formula  space group  case  functional  result
AlFe3Sc2  P63/mmc  -  r2SCAN  average volume per atom 15.3 Å³/atom
ZrGeO4  I41/a  -  HSE06  electron Fermi-surface complexity factor calculated with the HSE06 hybrid functional 5.6; smallest principal electron effective mass (HSE06) 0.82 m0; maximum eigenvalue of the electron effective mass tensor at the HSE06 level 3.40 m0; minimum vertical separation between the two lowest conduction bands near the CBM (HSE06) 0.42 eV; assured electron complexity factor (HSE06) 5.6; assured electron density-of-states effective mass (HSE06) 3.47 m0
HfNb2Mo  Immm  (012) surface  r2SCAN  surface energy 2.49 J m-2
orthorhombic MoCs2O4  -  -  r2SCAN  computed bandgap energy 5.09 eV